Computed values

compound & symmetry & case & experiment & functional & work function [eV] \\
\hline
SiC & #194 & (10-10)-oriented surface, 5.0 Å thin film & SiC (hexagonal, P63mc): work function = 4.4 eV (300 K) & LDA & 6.0 \\